DFT results

- NbBS (space group No. 166): r2SCAN+rVV10 compression modulus 83 GPa
- CuAl7W12O48 (copper aluminum tungsten oxide) (space group No. 1): r2SCAN compression modulus 33 GPa
- NaPtGe (sodium platinum germanide) (space group No. 62): r2SCAN compression modulus 89 GPa
- DyPtIn (space group P-62m): r2SCAN compression modulus 112 GPa
- ThMnSi2 (thorium manganese silicide) (space group No. 63): r2SCAN compression modulus 102 GPa
- intermetallic CaNi2Al (space group No. 194): r2SCAN compression modulus 69 GPa
- In2TeS4 (space group I4/m): r2SCAN compression modulus 21 GPa
- SrHfSb2 (strontium hafnium antimonide) (space group No. 166): r2SCAN+rVV10 compression modulus 59 GPa